{"compound": "La2PdAl6", "space_group": "P-3m1", "system": "(10-10) surface, 21.0 Å film", "method": "r2SCAN+SOC", "work function [eV]": 3.03}
{"compound": "monoclinic Ni₂Cu(001)", "space_group": "C2/c", "system": "t_film = 4.0 Å", "method": "HSE06", "remark": "doubtful: the cells may be in different spin or electronic states, so their differences needn't come from the stated change", "work function [eV]": 4.21}
{"compound": "tetragonal RbCaSb", "space_group": "P4/nmm", "method": "HSE06", "computed smallest direct gap [eV]": 2.275}
{"compound": "orthorhombic LaAgZn₂(001)", "space_group": "Pnma", "system": "t_film = 15.3 Å", "method": "BLYP", "work function [eV]": 1.81}
{"compound": "tetragonal ordered TiIn₀.₈Ga₀.₂", "space_group": "P4/mmm", "method": "r2SCAN", "density of states within about 0.2 eV of the Fermi level [states/eV per atom]": 0.697}
{"compound": "tetragonal Sc₄ZrNi₅", "space_group": "P4/mmm", "method": "PET-OMat-S (machine-learned potential)", "volume [Å³/atom]": 16.0}
{"compound": "rhombohedral RhPt₃(112̄0)", "space_group": "R3̄m", "system": "t_film = 6.9 Å", "method": "r2SCAN+SOC", "remark": "doubtful: it includes the strain energy of another functional's geometry", "surface energy [J/m2]": 2.16}
{"compound": "rhombohedral In₂Ga₃AsSb₄(112̄0)", "space_group": "R3m", "system": "t_film = 8.8 Å", "method": "HSEsol", "computed band gap [eV]": 1.26}
{"compound": "hexagonal CaLaPt₄Sn₂", "space_group": "P6̄m2", "system": "neutral Ca self-interstitial (Caᵢ), 32-site supercell, all Δμ = 0 relative to the elemental phases", "method": "MACE-MPA-0 (machine-learned potential)", "formation energy [eV]": 0.01}
{"compound": "cubic AuIn₂", "space_group": "Fm3̄m", "system": "Mo-for-Au substitution (MoAu), 1/8 substitution", "method": "HSE06", "remark": "doubtful", "substitution energy [eV]": 2.73}
{"compound": "tetragonal ordered Mg₀.₄Zn₀.₆S(100)", "space_group": "I4̄m2", "system": "t_film = 7.7 Å", "method": "HSE06", "mean distance to the nearest neighbour [Å]": 2.320, "distance between the film's outermost nuclei [Å]": 6.337, "shortest distance between two atoms [Å]": 2.277}
{"compound": "monoclinic La₄BiAs₂Se", "space_group": "P2/m", "system": "W-for-Bi substitution (WBi), 1/4 substitution", "method": "r2SCAN", "substitution energy [eV]": 6.30}